Q: What does HSE06 hybrid DFT give for Zn₃Al₂S₆ in No. 5?
A: The calculated E_g (direct) is 3.73 eV, the crystal density is 3.24 g/cm3 and the energy above the convex hull of competing phases is 26 meV atom⁻¹.

Q: What does r2SCAN meta-GGA give for AuNbF6 in R-3?
A: The calculated E_g (direct) is 2.39 eV.

Task: estimate the HSE06 hybrid DFT result for Mg2VN3 in Cc.
Answer: calculated E_g (direct) 3.00 eV

Task: estimate the HSE06 hybrid DFT result for thulium oxyselenide in No. 164 (remark: 4f levels left out).
Answer: calculated E_g (direct) 3.17 eV

Q: What does HSE06 hybrid DFT give for CuCd₂GaTe₄ in No. 82?
A: The calculated E_g (direct) is 1.26 eV.

Q: What does r2SCAN meta-GGA give for LiCuMnO4 in Imma?
A: The calculated E_g (direct) is 0.95 eV.

Q: What does HSE06 hybrid DFT give for ZnBeTe₂ in No. 115?
A: The calculated E_g (direct) is 2.79 eV.

Task: estimate the HSE06+D3 result for Tl₂CdGeTe₄ in No. 121.
Answer: calculated E_g (direct) 0.45 eV, calculated band-gap energy (incl. SOC) 0.26 eV, crystal density 7.74 g/cm3 and energy above the convex hull of competing phases -20 meV atom⁻¹